- YCuGa3 (I4mm): r2SCAN magnetic moment 0.00 μ_B/atom
- Hf2BiYO8 (Fmm2): r2SCAN magnetic moment 0.00 μ_B/atom
- Ti3N2 (Immm): r²SCAN+rVV10 magnetic moment 0.00 μ_B/atom
- Ru7Co (P-6m2): r2SCAN magnetic moment 0.00 μ_B/atom
- AlV2Ta (Fm-3m): r2SCAN magnetic moment 0.00 μ_B/atom
- CoFeTa2Sb2 (P-4m2): r2SCAN (remark: the magnetic order is undecided) magnetic moment 0.09 μ_B/atom
- ZrTa3Re4 (R3m): r2SCAN magnetic moment 0.00 μ_B/atom
- ReErB4 (Pbam): r2SCAN (remark: 4f moments left out) magnetic moment 0.00 μ_B/atom
- Y2HTe (P63mc): r²SCAN+rVV10 (remark: the magnetic order is undecided) magnetic moment 0.16 μ_B/atom
- ZnGaHfN3 (Cc): PBEsol magnetic moment 0.00 μ_B/atom
- VTaC (Pnma): r2SCAN magnetic moment 0.00 μ_B/atom
- PdCaO3 (Pnma): r2SCAN magnetic moment 0.00 μ_B/atom
- HoMgPt (P-62m): r2SCAN (remark: 4f moments left out) magnetic moment 0.00 μ_B/atom
- CoReV2 (P4/mmm): r2SCAN magnetic moment 0.00 μ_B/atom
- Ta2CuNaO6 (P42/nmc): r2SCAN magnetic moment 0.00 μ_B/atom
- W3O7 (P3): r2SCAN magnetic moment 0.06 μ_B/atom
- W9Nb (R-3m): r2SCAN magnetic moment 0.00 μ_B/atom
- alpha-yttrium trialuminide: r2SCAN magnetic moment 0.00 μ_B/atom
- GaBiGe10O24 (Cmm2): r2SCAN magnetic moment 0.00 μ_B/atom
- Nb2LuRb3O8 (P-3m1): r2SCAN magnetic moment 0.00 μ_B/atom
- titania (I4/mmm): r2SCAN magnetic moment 0.00 μ_B/atom
- Os2ReVTi8B12 (Pmmm): PBEsol magnetic moment 0.00 μ_B/atom
- Ta3Ti2Hf (P3m1): r2SCAN magnetic moment 0.00 μ_B/atom
- RuLaSi (P4/nmm): r2SCAN magnetic moment 0.00 μ_B/atom